Computed values

Calculations on KBiTi₂O₆ [I4mm, tetragonal] with r2SCAN yield a magnetic moment of 0.0 Bohr magnetons per atom.

Calculations on MgTe₂ (magnesium ditelluride) [Pbca, orthorhombic] with r2SCAN+rVV10 yield a magnetic moment of 0.0 Bohr magnetons per atom.

With HSE06, we obtain for Cs₅GeBi₂As [Pnma, orthorhombic] a magnetic moment of 0.0 Bohr magnetons per atom.

Calculations on CoRhAl6 [P-6m2] with r2SCAN yield a magnetic moment of 0.0 Bohr magnetons per atom.